Crystal & Symmetry & Case & Theory & Remark & top zone-centre optical mode [cm⁻¹] \\
\hline
Cu2KRbSe2 & P-3m1 & - & GGA-PBEsol & without LO-TO splitting & 195 \\
HfSn4S4Se6 & P3m1 & with the lattice vectors of Sn4GeS4Se6 & rVV10 & without LO-TO splitting & 305 \\
HfSr4Ge3O12 & P-1 & with the lattice vectors of Ca4HfGe3O12 & GGA-PBEsol & without LO-TO splitting & 910 \\
Br2ICl & C2/m & +1.5% equibiaxial strain in (001) & r2SCAN+D3(BJ) & doubtful: it relaxed to a cell whose proportions differ from the given one's by over 8%; without LO-TO splitting & 262 \\